First-principles data

Q: What does RPBE give for intergranular diffusion of Bi along the Σ9 (221)[1-10] symmetric tilt boundary in fcc Cu (remark: the same calculation in r2SCAN missed its lab check)?
A: The Em of the Bi–vacancy complex on Cu sites, ∥ [1-10] is 0.95 eV and the Em of the Bi interstitial/interstitialcy along [11-4] is 0.64 eV.